DFT results

a-InGaZnO4 obtained at a quenching rate of 3 K ps⁻¹, 12 non-hydroxyl O atoms (those within 4 Å of the defect) at interstitial H (charge +1; as a hydroxyl; nearest metals In at 2.6 Å, Zn at 2.6 Å, In at 2.6 Å, Ga at 2.7 Å and Zn at 2.9 Å) / r²SCAN (remark: not checked against measurements; a learned potential made the glass; includes a lasting rearrangement of the glass; without the cell's charged background, about 0.2 eV higher per unit of positive charge) / average initial-state O 1s core-level binding energy shift relative to the same atoms in the defect-free structure -0.06 eV